Computed values

* rhombohedral GaAl6Sb7 (gallium aluminum antimonide) (space group #160): GAM calculated widest DOS gap near the Fermi level E_F 0.804 eV, calculated energy of the lowest unoccupied state relative to the highest occupied state 0.804 eV
* rhombohedral Cs5CuAs2 (cesium copper arsenide) (space group #166): r2SCAN lattice parameter a 6.235 Å, lattice constant c 27.87 Å, mass density 4.660 g/cm^3, nearest-neighbor distance averaged over all atoms 3.199 Å, shortest interatomic contact 2.322 Å
* orthorhombic Au4In2SnSb (gold indium tin antimonide) (space group #25): HSE06 cell volume per atom 21.8 Å³ per atom
* orthorhombic BaGa2Ge2 (barium gallium germanide) (space group #63), (1 1 0) facet, 12.2 Å film: r2SCAN+D3(BJ)+SOC average DOS within approximately ±0.2 eV of the Fermi level 0.237 states/eV per atom
* orthorhombic Y6RuRh5 intermetallic (space group #65): PBEsol ΔH_f -0.72 eV/atom
* tetragonal RbK2OsO4 (rubidium potassium osmium oxide) (space group #119), (1 0 0) facet, 15.8 Å film: PBEsol maximum site-projected spin moment 0.518 μB
* orthorhombic HfZrAg2 intermetallic (space group #35): HSE06 average DOS within approximately ±0.4 eV of the Fermi level 0.435 states/eV per atom
* hexagonal Hf4GaSnN2 (hafnium gallium tin nitride) (space group #187), (11-20) facet, 6.4 Å film: r2SCAN+SOC (remark: doubtful: it includes the strain energy of another functional's geometry) surface energy per unit area 1.73 J m⁻²
* trigonal ScSiTe3 (space group #162): HSE06+D3 calculated E_g (direct) 1.677 eV
* tetragonal Mg2LaPd2 intermetallic (space group #139), (1 0 0) facet, 10.3 Å film: vdW-DF3-opt2 (remark: doubtful) average DOS within approximately ±0.2 eV of the Fermi level 0.478 states/eV per atom
* tetragonal CaZr4Zn5 intermetallic (space group #123): vdW-DF-C09 cell volume per atom 18.6 Å³ per atom
* monoclinic TiSbSe4 (space group #12): HSE06+D3(BJ) (remark: doubtful: it includes the strain energy of another functional's geometry) ΔH_f -0.69 eV/atom
* EuCuOSe (space group P4/nmm): r2SCAN average DOS within approximately ±0.2 eV of the Fermi level 0.806 states/eV per atom, spin polarisation near the Fermi level 70.06 %, maximum site-projected spin moment 6.230 μB
* monoclinic Cu4AlGa3O8 (copper aluminum gallium oxide) (space group #12): SevenNet-l3i5 (machine-learned potential) transverse sound velocity v_t of the polycrystalline aggregate 3.172 km s⁻¹, θ_D from elastic constants 475.6 K
* trigonal In2GaP2As (space group #164), (10-10) facet, 9.9 Å film: r2SCAN average DOS within approximately ±0.2 eV of the Fermi level 0.194 states/eV per atom
* BiGaO3 (space group Pmc21), (010) surface, 11.8 Å film: HSE06 ionization potential (IP) 5.99 eV
* KFeSSe (space group P2): r2SCAN maximum site-projected spin moment 3.355 μB
* monoclinic Pt8PdCu2 intermetallic (space group #12), (1 0 0) facet, 13.4 Å film: HSE06 average DOS within approximately ±0.2 eV of the Fermi level 0.806 states/eV per atom
* Sr4MgZn3 (space group Pmm2), Ca substituting for Sr (next to 7 Zn), 1 in 16: r2SCAN average DOS within approximately ±0.4 eV of the Fermi level 0.841 states/eV per atom
* InAlSe2 (space group P-1), (010) surface, 15.1 Å film: TM ionization potential (IP) 5.03 eV
* CuH3NCl (space group I213), neutral H vacancy, 48-atom cell, from the pure elements: r2SCAN formation enthalpy 1.45 eV
* rhombohedral Ta4MoS3Se7 (space group #160), neutral Se-site vacancy (site 6 of 7), 45-atom cell, from the pure elements: HSE06+D3(BJ) (remark: doubtful: it includes the strain energy of another functional's geometry) formation enthalpy 3.15 eV
* CdIn4Sb4Se (space group Cm), neutral Sb-on-In antisite (site 4 of 4), 30-atom cell: PBEsol (remark: doubtful) total spin magnetic moment of the cell 0.217 μB, maximum site-projected spin moment 0.023 μB
* rhombohedral Nb2WMo4 intermetallic (space group #160), substitutional Sn on the Nb site (site 1 of 2), 1 in 8: AM05 average DOS within approximately ±0.4 eV of the Fermi level 0.553 states/eV per atom
* rhombohedral VTi3C3N (space group #160): r2SCAN average DOS within approximately ±0.4 eV of the Fermi level 0.324 states/eV per atom
* monoclinic WTi7Si5Ge3 (space group #6), neutral Si-site vacancy (site 2 of 5), 32-atom cell, from the pure elements: HSE06 (remark: doubtful: it includes the strain energy of another functional's geometry) formation enthalpy 2.10 eV
* tetragonal Nb2WSi2 (niobium tungsten silicide) (space group #127), (1 0 1) facet, 9.3 Å film: BEEF-vdW average DOS within approximately ±0.2 eV of the Fermi level 0.648 states/eV per atom
* Rh2Al5 (space group P63/mmc), W substituting for Rh (12-fold site), 1 in 8: vdW-DF2 average DOS within approximately ±0.4 eV of the Fermi level 0.312 states/eV per atom
* Si6CGe5 (space group C222), neutral Ge interstitial, 24-atom cell: HSE06 calculated energy of the lowest unoccupied state relative to the highest occupied state 0.000 eV
* cubic SrTl3 intermetallic (space group #221), (1 1 1) facet, 16.9 Å film: HSE06 (remark: doubtful: it includes the strain energy of another functional's geometry) surface energy per unit area 0.40 J m⁻²
* hexagonal MnCoGe (space group P63/mmc), Fe substituting for Mn, 25% Fe: PBEsol+DMFT maximum dynamically screened moment of a d shell in the paramagnetic state 3.154 μB, maximum equal-time d-shell moment 3.392 μB
* NiYb intermetallic, (010)-oriented slab, about 10 Å thick, with Pt for the outermost Ni: PBEsol nearest-neighbor distance averaged over all atoms 2.627 Å, separation of the outermost nuclei along the surface normal 8.063 Å, shortest interatomic distance between a substituted site and the remainder of the film 2.467 Å